Calculated properties

According to MS-PBEl, Sn2MgSr5O (space group #8) (remark: doubtful: it includes the strain energy of another functional's geometry) has a formation energy referenced to the P-3m1 phases of Sr6Sn2O and Mg6Sn2O of -15.88 meV/atom.